DFT results

Calculations on Cd2ZnTe3 (space group Imm2) with LDA yield a θD from the mean sound velocity of 185.3 K.
Calculations on ordered Cd0.5Zn0.5S (space group Pmc21) with PBE yield a θD from the mean sound velocity of 270.6 K.
Calculations on Na4RuPtSb4 (space group C2/m) with PBE yield a θD from the mean sound velocity of 175.1 K.
Calculations on NiCu2Li (space group P4/mmm) with LDA yield a θD from the mean sound velocity of 402.0 K.